DFT results

When 14H-silicon carbide (P3m1) ((0001)-plane biaxial strain: +3%) is calculated with PBE (remark: doubtful), the total energy per atom referenced to zero strain is 30.46 meV/atom. We ran Stillinger-Weber (force field) on CdZn7S6Te2 (P3m1) ((11-20)-plane biaxial strain: +1%) and found that its total energy per atom referenced to zero strain is 2.128 meV/atom and its average in-plane normal stress (+ tensile, − compressive) is 1.473 GPa. When Li6SiWTe8 (P-42m) ((001)-plane biaxial strain: -0.8%) is calculated with PET-MAD-S 1.6 (machine-learned potential), the total energy per atom referenced to zero strain is 0.248 meV/atom and the average in-plane normal stress (+ tensile, − compressive) is -0.137 GPa. When L11 PtPd ((0001)-plane biaxial strain: -1%) is calculated with PET-OMat-S (machine-learned potential), the total energy per atom referenced to zero strain is 3.159 meV/atom and the average in-plane normal stress (+ tensile, − compressive) is -3.378 GPa. When MgSiO3 (magnesium metasilicate) (R3c) ((0001)-plane biaxial strain: -1.2%) is calculated with MACE-MPA-0 (machine-learned potential), the total energy per atom referenced to zero strain is 4.320 meV/atom and the average in-plane normal stress (+ tensile, − compressive) is -6.775 GPa. We ran GFN1-xTB (tight binding) on In4BP5 (Cm) ((001)-plane biaxial strain: +2%) and found that its total energy per atom referenced to zero strain is 5.900 meV/atom and its average in-plane normal stress (+ tensile, − compressive) is 2.014 GPa. When hexagonal nickel selenide (P63/mmc) ((11-20)-plane biaxial strain: +2%) is calculated with PET-MAD-S 1.6 (machine-learned potential), the total energy per atom referenced to zero strain is 4.128 meV/atom and the average in-plane normal stress (+ tensile, − compressive) is 2.059 GPa. We ran PET-OMat-S (machine-learned potential) on a free-standing 2D crystal of TiSnSe4 (both in-plane lattice constants changed by +0.75%) and found that its total energy per atom referenced to zero strain is 0.949 meV/atom and its average in-plane stress (tensile positive) is 0.491 N/m. We ran LDA on Cu2InGaSe4 (I-4) ([001]–[100] shear strain: +4.5%) (remark: doubtful: it includes the strain energy of another functional's geometry) and found that its total energy per atom referenced to zero strain is 5.287 meV/atom. We ran PBE on CoNiCu (P3m1) (-2.4% uniaxial strain along [11-20], other dimensions held) (remark: doubtful) and found that its total energy per atom referenced to zero strain is 6.919 meV/atom. When β-Si3N4 (P63/m) (+3.6% biaxial strain in the (0001) plane, other dimensions held) is calculated with PBEsol, the total energy per atom referenced to zero strain is 47.14 meV/atom and the average in-plane normal stress (+ tensile, − compressive) is 18.88 GPa. We ran PBE on MoGeSi (I4mm) (+3% uniaxial strain along [110]) and found that its total energy per atom referenced to zero strain is 13.85 meV/atom and its σ (uniaxial, tension positive) is 10.09 GPa. We ran PBEsol on InGa2AlP4 (Amm2) ((100)-plane biaxial strain: -3%) and found that its total energy per atom referenced to zero strain is 20.54 meV/atom and its average in-plane normal stress (+ tensile, − compressive) is -5.110 GPa. We ran Stillinger-Weber (force field) on Cd3ZnS4 (Pm) ((001)-plane biaxial strain: +0.5%) and found that its total energy per atom referenced to zero strain is 0.508 meV/atom and its average in-plane normal stress (+ tensile, − compressive) is 0.692 GPa. We ran Stillinger-Weber (force field) on Zn3S2Se (P3m1) (+2.4% (11-20) biaxial strain, out-of-plane dimension fixed) and found that its total energy per atom referenced to zero strain is 13.27 meV/atom and its average in-plane normal stress (+ tensile, − compressive) is 4.034 GPa. When cubic cadmium selenide (F-43m) (-0.5% strain applied along the [110] axis) is calculated with MACE-MPA-0 (machine-learned potential), the total energy per atom referenced to zero strain is 0.084 meV/atom and the σ (uniaxial, tension positive) is -0.173 GPa. We ran rigid-ion Morse (force field) on MgZnO2 (P3m1) ((10-10)-plane biaxial strain: -2%) and found that its total energy per atom referenced to zero strain is 8.880 meV/atom and its average in-plane normal stress (+ tensile, − compressive) is -7.917 GPa. When PdNi3Si4 (Pm) (+1.2% strain applied along the [001] axis) is calculated with GFN1-xTB (tight binding) (remark: doubtful: it relaxed to a cell whose proportions differ from the given one's by over 8%), the total energy per atom referenced to zero strain is 0.522 meV/atom and the σ (uniaxial, tension positive) is 0.829 GPa. When CdHgSTe (P2) ((100)-plane biaxial strain: +1.5%) is calculated with PET-OMat-S (machine-learned potential), the total energy per atom referenced to zero strain is 2.365 meV/atom and the average in-plane normal stress (+ tensile, − compressive) is 0.872 GPa. When Ge3Si (C2/m) (+3% strain applied along the [001] axis) is calculated with GFN1-xTB (tight binding), the total energy per atom referenced to zero strain is 6.342 meV/atom and the σ (uniaxial, tension positive) is 2.801 GPa. When Ga3AlP4 (Pmm2) (-3% [001] uniaxial strain, lateral dimensions fixed) is calculated with GFN1-xTB (tight binding), the total energy per atom referenced to zero strain is 6.649 meV/atom and the σ (uniaxial, tension positive) is -3.232 GPa. When CaTaNb2O6 (Amm2) (-4.5% biaxial strain in the (100) plane, other dimensions held) is calculated with CHGNet 0.3.0 (machine-learned potential), the total energy per atom referenced to zero strain is 80.12 meV/atom and the average in-plane normal stress (+ tensile, − compressive) is -23.66 GPa. We ran PET-MAD-S 1.6+D3(BJ) (machine-learned potential) on BiAsN2F2 (C2/c) (+4.5% shear strain between [001] and [010]) and found that its total energy per atom referenced to zero strain is 1.566 meV/atom and its tangential stress is 0.683 GPa. We ran r2SCAN on In4Al2As5Sb (Cm) (-1% biaxial strain in the (100) plane) and found that its total energy per atom referenced to zero strain is 2.103 meV/atom and its average in-plane normal stress (+ tensile, − compressive) is -1.226 GPa.